{"formula": "AlInCo4Ti2", "sg": "No. 123", "xc": "PBEsol+DMFT", "long-time d-shell moment in the paramagnet (maximum over sites) [μ_B]": 0.319, "max. d-shell μ_inst [μ_B]": 1.613, "effective mass enhancement": 1.613}
{"formula": "Cu5Co", "sg": "No. 12", "case": "lattice parameters set to CoNi5 values", "xc": "PBEsol+DMFT", "long-time d-shell moment in the paramagnet (maximum over sites) [μ_B]": 0.782, "max. d-shell μ_inst [μ_B]": 1.505, "effective mass enhancement": 1.961}
{"formula": "Ni3Co5", "sg": "No. 65", "case": "[100] axis strained uniaxially by +1.5%", "xc": "PBEsol+DMFT", "long-time d-shell moment in the paramagnet (maximum over sites) [μ_B]": 1.027, "max. d-shell μ_inst [μ_B]": 1.681, "effective mass enhancement": 2.598}
{"formula": "RhScSi", "sg": "No. 62", "xc": "PBEsol+DMFT", "long-time d-shell moment in the paramagnet (maximum over sites) [μ_B]": 0.008, "max. d-shell μ_inst [μ_B]": 1.184, "effective mass enhancement": 1.028}
{"formula": "MnMg2Se3", "sg": "No. 44", "case": "at p = 1 GPa", "xc": "PBEsol+DMFT", "long-time d-shell moment in the paramagnet (maximum over sites) [μ_B]": 4.798, "max. d-shell μ_inst [μ_B]": 4.819}
{"formula": "manganese(III) sulfide", "sg": "No. 167", "xc": "PBEsol+DMFT", "long-time d-shell moment in the paramagnet (maximum over sites) [μ_B]": 2.148, "max. d-shell μ_inst [μ_B]": 2.703}
{"formula": "Al2TiLaO6", "sg": "No. 123", "xc": "PBEsol+DMFT", "long-time d-shell moment in the paramagnet (maximum over sites) [μ_B]": 0.985, "max. d-shell μ_inst [μ_B]": 1.273}
{"formula": "Rh2MgCaSi2", "sg": "No. 164", "xc": "PBEsol+DMFT", "long-time d-shell moment in the paramagnet (maximum over sites) [μ_B]": 0.050, "max. d-shell μ_inst [μ_B]": 1.089, "effective mass enhancement": 1.049}
{"formula": "CoSc2As", "sg": "No. 38", "case": "-1.2% (010) biaxial strain", "xc": "PBEsol+DMFT", "long-time d-shell moment in the paramagnet (maximum over sites) [μ_B]": 0.277, "max. d-shell μ_inst [μ_B]": 1.438, "effective mass enhancement": 1.312}
{"formula": "MoPO5", "sg": "No. 15", "xc": "PBEsol+DMFT", "long-time d-shell moment in the paramagnet (maximum over sites) [μ_B]": 0.711, "max. d-shell μ_inst [μ_B]": 1.677, "effective mass enhancement": 1.852}
{"formula": "L10 iron platinum", "xc": "PBEsol+DMFT", "long-time d-shell moment in the paramagnet (maximum over sites) [μ_B]": 2.538, "max. d-shell μ_inst [μ_B]": 2.788}
{"formula": "Ag2CuF4", "sg": "Cmce", "case": "+1% biaxial strain in the (001) plane, other dimensions held", "xc": "PBEsol+DMFT", "long-time d-shell moment in the paramagnet (maximum over sites) [μ_B]": 0.938, "max. d-shell μ_inst [μ_B]": 0.980}
{"formula": "Ni5PbSi", "sg": "P4/mmm", "xc": "PBEsol+DMFT", "long-time d-shell moment in the paramagnet (maximum over sites) [μ_B]": 0.039, "max. d-shell μ_inst [μ_B]": 0.971, "effective mass enhancement": 1.344}
{"formula": "NiPt2", "sg": "No. 164", "xc": "PBEsol+DMFT", "long-time d-shell moment in the paramagnet (maximum over sites) [μ_B]": 0.506, "max. d-shell μ_inst [μ_B]": 1.065, "effective mass enhancement": 1.698}
{"formula": "Ni2SSe", "sg": "P-4m2", "xc": "PBEsol+DMFT", "long-time d-shell moment in the paramagnet (maximum over sites) [μ_B]": 0.217, "max. d-shell μ_inst [μ_B]": 1.012, "effective mass enhancement": 1.664}
{"formula": "LaY2Co4Pb2", "sg": "C2/m", "xc": "PBEsol+DMFT", "long-time d-shell moment in the paramagnet (maximum over sites) [μ_B]": 0.535, "max. d-shell μ_inst [μ_B]": 1.505, "effective mass enhancement": 1.717}